Calculated properties

Within DFT-r2SCAN, Fe₂VSe₄ (space group C2/m, #12) is found to have a net spin moment of 0.00 μ_B/atom.